DFT results

NiCaC2 (Amm2); r²SCAN; unscreened plasma frequency: 0.46 eV; root-mean-square Fermi velocity: 1.18 ×10⁵ m/s; ρλ: 295 ×10⁻¹⁶ Ω m²; plasma frequency along the direction where it is lowest: 0.38 eV; maximum plasma frequency: 0.53 eV; ρλ along the most favorable axis: 228 ×10⁻¹⁶ Ω m²
CsTh2P3O12 (C2/c); r²SCAN; occupation n_5p per Cs atom: 6.0; centroid of the occupied Cs 5p PDOS (E_VBM = 0): -5.21 eV; occupation n_6d per Th atom: 1.3; centroid of the occupied Th 6d PDOS (E_VBM = 0): -3.73 eV; occupation n_5f per Th atom: 0.5; centroid of the occupied Th 5f PDOS (E_VBM = 0): -2.39 eV